Calculated properties

Crystal & Space group & Case & Functional & Remark & Energy relative to the I-42d order [meV/atom] \\
\hline
LiGaSe$_2$ & No. 31 & - & PBE & - & 76.03 \\
CdGeAs2 & Aem2 & - & HSE06 & doubtful: it includes the strain energy of another functional's geometry & 37.94 \\
CuGaSe$_2$ & No. 31 & - & PBE+rVV10L & doubtful: it includes the strain energy of another functional's geometry & 56.19 \\
In2PAs & Pmn21 & - & GFN1-xTB (tight binding) & - & 4.453 \\
CuInSe$_2$ & No. 25 & - & PBE & - & 1.895 \\
ZnSnP$_2$ & No. 43 & I-4 order & LDA & - & 0.000 \\
CuGaS$_2$ & No. 25 & - & r2SCAN & - & 10.21 \\
AgInS2 & Pmn21 & - & TPSS & doubtful: it includes the strain energy of another functional's geometry & 74.14 \\